Calculated properties

At the HSE06 hybrid DFT level, CaMgSi2Al in I-4m2 (lattice fixed to that of CaMgGa2Al) shows a calculated energy gap of 0.0 eV. According to PBEsol+SOC, Y2AsN in P4/mmm has a calculated energy gap of 0.0 eV. According to MN15-L, BaMg2In2 in I4/mmm has a calculated energy gap of 0.0 eV. At the LDA (VWN) level, CaPdH6 in R-3m shows a calculated energy gap of 1.2 eV.